Computed values

TiNb2WN4 in #25; PET-OMAD-S (machine-learned potential); shear modulus (Hill average) 170.1 GPa; Young's modulus (Hill average) 429.1 GPa; Poisson's ratio (Hill average) 0.262; longitudinal speed of sound in a polycrystal 7.323 km/s; transverse speed of sound in a polycrystal 4.161 km/s; elastic Debye temperature 639.1 K
cobalt metaphosphate in #162; GGA-PBEsol (remark: not the ground state); shear modulus (Hill average) 110.2 GPa; Young's modulus (Hill average) 279.6 GPa; elastic constant C11 495.6 GPa; elastic constant C12 185.5 GPa; elastic constant C13 80.78 GPa; elastic constant C33 261.4 GPa